Computed values

Crystal	System	Method	Nearest-neighbor Ni–N distance (3 N atoms) [Å]	Harmonic nickel–nitrogen stretch constant for the 3 closest nitrogen atoms [eV/Å²]	Nearest-neighbor Ni–Al distance (3 Al atoms) [Å]	Harmonic nickel–aluminum stretch constant for the 3 closest aluminum atoms [eV/Å²]	Ni–Al distance (4th to 6th nearest Al atoms) [Å]	Radial spring constant between nickel and the 4th to 6th closest aluminum atoms [eV/Å²]
AlN	nickel interstitial (Niᵢ), uncharged	DFT (PBEsol)	1.93	8.6	2.18	8.5	2.39	3.6